r²SCAN run on Co₂In₃Zr₃ in No. 157, neutral native In interstitial, 24-atom supercell finished: electronic density of states near the Fermi level (within about 0.4 eV) = 0.625 states/eV per atom
MACE-MPA-0 (machine-learned potential) run on Ni₅PdSi₃ in No. 38 (remark: doubtful: the cell and its end members may not have kept one structure) finished: mixing energy relative to Pd₂Si and Ni₂Si in the P-62m structure = 43.58 meV/atom